We ran r2SCAN+rVV10 on tetragonal ordered In0.5Ga0.5Sb (space group #122) and found that its rms vibrational amplitude of indium along a single axis at T = 298 K is 0.119 Å, its rms vibrational amplitude of gallium along a single axis at T = 298 K is 0.113 Å and its rms vibrational amplitude of antimony along a single axis at T = 298 K is 0.107 Å. When cubic VAg3Se4 (space group #215) is calculated with r2SCAN+rVV10, the rms vibrational amplitude of silver along a single axis at T = 298 K is 0.200 Å, the rms vibrational amplitude of vanadium along a single axis at T = 298 K is 0.126 Å and the rms vibrational amplitude of selenium along a single axis at T = 298 K is 0.164 Å. When Cu3VTe2Se2 (space group Cmm2) is calculated with r²SCAN, the rms vibrational amplitude of copper along a single axis at T = 298 K is 0.118 Å, the rms vibrational amplitude of vanadium along a single axis at T = 298 K is 0.087 Å, the rms vibrational amplitude of tellurium along a single axis at T = 298 K is 0.103 Å and the rms vibrational amplitude of selenium along a single axis at T = 298 K is 0.102 Å. When NaCuZr2F11 (space group P-1) is calculated with r²SCAN, the rms vibrational amplitude of sodium along a single axis at T = 298 K is 0.163 Å, the rms vibrational amplitude of copper along a single axis at T = 298 K is 0.094 Å, the rms vibrational amplitude of zirconium along a single axis at T = 298 K is 0.084 Å and the rms vibrational amplitude of fluorine along a single axis at T = 298 K is 0.152 Å.